Al(CH3CH(CH2)CH3)2(iPr-amd) adsorbed on Al-terminated Ni2Al3(10-11), iPr-amd: N,N'-diisopropylacetamidinate by r²SCAN+rVV10//rev-vdW-DF2 (remark: the same calculation in rev-vdW-DF2 missed its lab check; some starts fell apart, so it may be short-lived) => adsorption energy (negative if bound) -1.75 eV, formation energy (against Al(s), CH4(g), NH3(g) and H2(g)) 10.26 eV
magnesium oxide (MgO), nitrogen–vacancy defect pair (N(O)–V(Mg)), charge -1, spin 1, about C2v symmetry, nucleus: O with 6 Mg at 2.09 to 2.15 Å, 2.97 Å from the atom with the most spin, mean of 4 alike by PBEsol on HSE06 geometries => isotropic ¹⁷O hyperfine coupling a -1.72 MHz, axial ¹⁷O hyperfine coupling b (A∥ = a + 2b) -3.09 MHz, quadrupole coupling eQVzz/h of ¹⁷O 0.49 MHz, net spin on the atom (in its Voronoi cell) 0.035 electrons
amorphous Ga-Zn-O with Ga:Zn = 1:2, O atom (bonded to 1 Ga and 2 Zn; 2.59 Å from the defect) at interstitial H (charge -1; as H on metal; nearest metals Ga at 1.7 Å, Zn at 1.7 Å, Ga at 2.6 Å, Zn at 2.9 Å and Zn at 3.3 Å) by LAK on r²SCAN geometries (remark: such values missed their lab check; a learned potential made the glass; usually not the lowest form at this charge) => quadrupole coupling C_Q of ¹⁷O 4.73 MHz
zinc-blende GaP [F-43m], Si on Ga's site next to Si on Ga's site, charge 0, atom: Si with 4 P at 2.27 to 2.56 Å and 1 Si at 2.54 Å, part of the defect by HSE06 ΔSCF on r²SCAN geometries (remark: such values missed their lab check; one k-point can split like atoms by about 0.3 eV; the frozen core may make Si's shifts 10 to 20% too large) => core-level Si 2p binding-energy shift (relative to Si on Ga's site at charge +1) -0.74 eV
reaction TiI4(g) + 2 SiHCl3(g) + 2 H2(g) → TiSi(s) + SiCl4(g) + 2 HCl(g) + 4 HI(g) by CCSD(T) with measured sublimation enthalpies and rev-vdW-DF2's formation energy of the solid => reaction enthalpy at 298 K 3.83 eV
polar orthorhombic (Pca21) ZrO2 with Ga on 6.25% of the cation sites and compensating vacancies on 1.56% of the O sites, (001)-oriented film at +1% epitaxial strain, biaxial, one Zr30Ga2O63 special quasirandom structure, uniform switching through the Pbcm phase, oxygen ions passing through the cation planes by r²SCAN+rVV10 => volume per cation site (at the transition state) 33.32 Å³, theoretical band gap (at the transition state) 3.71 eV
single Ta impurity on a subsurface Ni site 5.2 Å deep in ferromagnetic Ni(100) by RPBE on rescaled rev-vdW-DF2 geometries (remark: the same calculation in rev-vdW-DF2 missed its lab check on pure metals) => substitution energy (Ta taken from solid Ta, Ni returned to ferromagnetic solid Ni) -0.91 eV
Ge3≡Ge• dangling bond near the Al2O3/Ge(001) interface, 0.6 Å into the Ge from interface 2, the lower (001) face of Ge against Al2O3, total charge 0, reaction: Ge• + HCl → Ge-Cl + H by RPBE (remark: one path at one site in one model; not checked against measurements) => reaction energy from separated reactants to separated products 2.62 eV
gaseous Sc(thd)3, from the crystal with space group C2/c, 4 formula units per primitive cell, an ordered model of a disordered crystal by rev-vdW-DF2 => dipole moment 1.42 D, lowest harmonic wavenumber 12 cm-1, mean Sc-O bond length 2.093 Å
the reaction SiICH2CHCH2* → CH2CHCH2* + SiI* on Co/Si-terminated CoSi2(110) by harmonic transition-state theory on RPBE//rev-vdW-DF2 (remark: the surface itself rearranges) => log10 of the forward rate constant in s⁻¹ (200 °C) 3.1, log10 of the forward rate constant in s⁻¹ (300 °C) 4.9, log10 of the forward rate constant in s⁻¹ (400 °C) 6.1
tungsten silicide (WSi2) [I4/mmm, No. 139], interstitial fluorine diffusion, slowest direction, parallel to [001] by PBEsol + harmonic transition-state theory on rescaled r²SCAN geometries and vibrations (remark: not checked against measurements; most of the impurity would be trapped at vacancies, so a measured diffusivity would be lower) => log10 of the diffusivity in m²/s (100 °C) -12.7, log10 of the diffusivity in m²/s (400 °C) -9.9, log10 of the diffusivity in m²/s (800 °C) -8.7, activation energy of diffusion (Arrhenius slope at 400 °C) 0.45 eV, log10 of the diffusion prefactor D0 in m²/s (400 °C) -6.6
interstitial O atom in the vicinity of the a-La2O3/a-SiO2 interface, in amorphous La2O3, 3.3 Å away from interface 1, relaxed coordination 3 × La + 1 × O in charge state 0 and 4 × La in charge state -2 by HSE06 (remark: one site in one model; a metastable level; the defect moves or rebonds away from this site; this method missed its lab check) => transition level above valence band of amorphous La2O3 (0/-1) 2.32 eV, transition level below conduction band of amorphous La2O3 (0/-1) 2.40 eV, transition level above valence band of amorphous SiO2 (0/-1) 4.43 eV, transition level below conduction band of amorphous SiO2 (0/-1) 3.04 eV